Q: What does r2SCAN give for GdRuPO in P4/nmm?
A: The bulk modulus B is 122 GPa.

Q: What does r2SCAN+rVV10 give for SrLuAuTe₃ in Cmcm?
A: The cell volume per atom is 29.4 Å^3/atom.